Calculated properties

crystal; system; method; remark; result
a free-standing (0001) film of 8 cation layers cut from α (corundum, R-3c) Al2O3; indexed on a 4.8 × 4.8 × 13.0 Å cell, at -2% biaxial strain, bare; r2SCAN+rVV10; not checked against measurements; "effective coordination number in cation layer 1 from the surface, averaged over both faces 4.4; effective coordination number in cation layer 2 from the surface, averaged over both faces 5.9; effective coordination number in cation layer 3 from the surface, averaged over both faces 5.8; effective coordination number in cation layer 4 from the surface, averaged over both faces 5.8"
a free-standing (001) film of 6 cation layers cut from non-polar orthorhombic (Pbcn) ZrO2; indexed on a 5.0 × 5.6 × 5.2 Å cell, with 1 H2O taken up on each face per 28 Å² cell; r2SCAN+rVV10; "not checked against measurements; the Pbcn crystal isn't quite a minimum; it may have no barrier to the lower form; only metastable"; "effective coordination number in cation layer 1 from the surface, averaged over both faces 5.6; effective coordination number in cation layer 2 from the surface, averaged over both faces 6.05; effective coordination number in cation layer 3 from the surface, averaged over both faces 5.9"
isolated slab with 4 metal-atom layers built from bulk ferroelectric Pca21 HfO2 in the (001) orientation; polar axis c, with 1 × (F⁻ added on the positive face and O replaced by F on the negative face) per 26 Å² cell; r2SCAN+rVV10; not checked against measurements; "effective coordination number in cation layer 1, counted from the positively polarized surface 5.4; effective coordination number in cation layer 2, counted from the positively polarized surface 6.9; effective coordination number in cation layer 3, counted from the positively polarized surface 6.6; effective coordination number in cation layer 4, counted from the positively polarized surface 5.8"
a free-standing (101) film of 8 cation layers cut from polar orthorhombic (Pca21) Hf0.5Zr0.5O2; polar axis c, Hf and Zr in alternate planes, with 1 × (O replaced by NH) on each face per 37 Å² cell; r2SCAN+rVV10; not checked against measurements; "effective coordination number in cation layer 1, counted from the positively polarized surface 5.1; effective coordination number in cation layer 2, counted from the positively polarized surface 6.6; effective coordination number in cation layer 3, counted from the positively polarized surface 6.6; effective coordination number in cation layer 4, counted from the positively polarized surface 6.6; effective coordination number in cation layer 5, counted from the positively polarized surface 6.5; effective coordination number in cation layer 6, counted from the positively polarized surface 6.4"
free-standing (112)-oriented anatase TiO2 film (I41/amd, 6 cation layers thick); with 3 H2O taken up on each face per 29 Å² cell; r2SCAN+rVV10; not checked against measurements; "effective coordination number in cation layer 1 from the surface, averaged over both faces 5.3; effective coordination number in cation layer 2 from the surface, averaged over both faces 6.0; effective coordination number in cation layer 3 from the surface, averaged over both faces 6.0"
(100) slab in vacuum with 8 cation layers cleaved from bulk rock-salt MgO (space group Fm-3m); 2×2 cell, with 1 × (O replaced by 2 Cl) on each face per 35 Å² cell; r2SCAN+rVV10; not checked against measurements; "effective coordination number in cation layer 1 from the surface, averaged over both faces 5.0; effective coordination number in cation layer 2 from the surface, averaged over both faces 5.6; effective coordination number in cation layer 3 from the surface, averaged over both faces 6.0; effective coordination number in cation layer 4 from the surface, averaged over both faces 6.0"